Calculated properties

crystal, symmetry, system, theory, longest distance from W to its first shell of neighbours [Å], strain normal to the (001) plane [%]
monoclinic W₁₈O₄₉, P2/m, (001) in-plane biaxial strain of -0.75%, r2SCAN, 2.091, 0.518